Formula  Symmetry  Case  Theory  Remark  Result
CrCu₂S₄  #121  at 4 GPa  r²SCAN+rVV10  -  unit-cell parameter a 5.141 Å; lattice parameter c 9.314 Å; ρ 4.147 g/cm^3; average nearest-neighbour interatomic distance 2.148 Å; shortest S–neighbor distance in the first coordination shell 2.117 Å; longest S bond length in the first coordination shell 2.226 Å
GeMg₄Mn₄Si₃  #107  +0.5% uniaxial strain along [110]  r2SCAN  not the ground state; doubtful: the cells may be in different spin or electronic states, so their differences needn't come from the stated change  unit-cell parameter a 5.525 Å; lattice parameter c 12.90 Å; ρ 3.997 g/cm^3; average nearest-neighbour interatomic distance 2.556 Å; shortest Mg–neighbor distance in the first coordination shell 2.717 Å; longest Mg bond length in the first coordination shell 2.958 Å